We ran r²SCAN+DMFT at 600 K with J = 0.1 eV on NiAl₃O₆ (P1, No. 1) (j: 0.1, double counting: following, bands: r2scan, kelvin: 600) and found that its smaller of the magnetic-ion shares of the valence and conduction band edge states in DMFT, taken as 0 when no gap exists or a wide band sets it is 52 %.
When Bi₂IrSe₅ (P2₁/m, No. 11) is calculated with HSE06+D3, the calculated minimum direct band gap is 1.21 eV and the mass per unit volume is 8.62 g/cm3.